Calculated properties

1. planar-constrained hexagonal h-GaN with 4.17% of the cations replaced by Li and 8.33% by Ti, stress-free, Ga42Ti4Li2N48 SQS supercell, one configuration: r²SCAN (remark: not checked against measurements) energy relative to the wurtzite phase 382.2 meV per formula unit
2. rock salt ZnS with Mg on 41.7% of the cation sites, stress-free, one quasi-random Zn28Mg20S48 cell: LDA (remark: the same calculation in r2SCAN+rVV10 missed its lab check) energy relative to the wurtzite phase 251.4 meV per formula unit